First-principles data

At the r2SCAN level, AgCuHgSnSe4 (I-4) shows an atomic volume of 26 Å³ per atom. At the r2SCAN level, Ga2Te2BrI (Cm) shows an orientationally averaged effective hole mass (harmonic average) of 0.458 m_0. At the HISS level, SrMgAgAl2 (Imm2) shows a calculated energy gap of 0.0 eV. According to PET-OMat-S+D3(BJ) (machine-learned potential), AuAlS2 (P2/c) (ε_[001] = +1.5%, uniaxial) has a min. optical phonon freq. at Γ (imag. as negative) of 44.61 1/cm. According to PET-OMat-S (machine-learned potential), In5NAs4 (Imm2) (remark: without LO-TO splitting) has a highest Γ-point phonon frequency of 457 1/cm. According to PBEsol, titanium monosulfide (P-6m2) has a min. optical phonon freq. at Γ (imag. as negative) of 344.3 1/cm. According to HSE06, Mg4STe2Se (Pm) has a heat of formation of -1.2 eV/atom. At the rVV10 level, MgNbI4 (R-3m) (on the lattice of MgVI4) (remark: without LO-TO splitting) shows a highest Γ-point phonon frequency of 267 1/cm. According to r2SCAN, TaRh (P4/mmm) has a heat of formation of -0.5 eV/atom. According to PBEsol, CsCl-type iron monosilicide (+2% (111) biaxial strain) has a min. optical phonon freq. at Γ (imag. as negative) of 277.5 1/cm. According to mBEEF, HfTeH2 (R3m) has an orientationally averaged effective hole mass (harmonic average) of 0.281 m_0. According to PET-OMAD-S (machine-learned potential), V3WRu2 (P4/mmm) has an atomic volume of 13 Å³ per atom. According to PET-OMat-S (machine-learned potential), KBaI3 (Cmcm) has an atomic volume of 50 Å³ per atom. According to r2SCAN+SOC, In2LuAlS6 (R3) has a heat of formation of -1.2 eV/atom. According to PET-OMat-S (machine-learned potential), Cr2RuIr5 (I4/mmm) has an atomic volume of 14 Å³ per atom. At the r2SCAN+D3(BJ) level, HfZr2S2Se2Te2 (Cm) (+2.4% biaxial strain in the (001) plane) shows a longest S–X distance (X = first-shell neighbor) of 2.599 Å and a lattice strain Δd/d_0 of the (001) planes of -1.125 %.